Within DFT-PBEsol, Cl substituting for O (site 6 of 6) in Hf3ZrO8 (Pmm2) (1 in 16) (remark: doubtful: it includes the strain energy of another functional's geometry) is found to have a ΔE_sub of 5.2 eV. an ordered PbS0.5Se0.5(11-20) slab (R-3m) (thickness t = 8.5 Å) was studied in DFT-PBE, where its EA equals 3.4 eV. Within PET-OMat-S+D3(BJ) (machine-learned potential), a neutral Mo-site vacancy (V_Mo) in Mo1 S2 Se2 W1 (P-6m2) (24-atom supercell, referenced to the pure elements) is found to have a formation enthalpy of 6.5 eV. Within DFT-PBEsol, Cs2AgBiI5Br (I4mm) is found to have a ⟨ε∞⟩ of 7.090 and a n∞ (orientational average) of 2.663. Within DFT-PBEsol, Ga1 In2 O6 Sc1 (R3) is found to have a ΔHf of -2.2 eV atom⁻¹. Substitutional S on the Sb site (S_Sb) (next to 4 Al) in ordered Ga0.2Al0.8Sb (Cm) (1 in every 15 substituted) was studied in DFT (r2SCAN), where its ΔE_sub equals 0.1 eV. Within DFT-PBE, a Hf1 N6 Zr5(010) slab (C2/m) (thickness t = 9.6 Å) (remark: doubtful: it includes the strain energy of another functional's geometry) is found to have a specific surface energy of 2.5 J/m2. an ordered Sc0.6In0.4N(100) slab (C2/m) (thickness t = 14.0 Å) was studied in DFT-PBE, where its average nearest-neighbor distance equals 2.199 Å, its z_max − z_min of the slab's atomic positions equals 12.82 Å and its minimum nearest-neighbour distance equals 2.008 Å.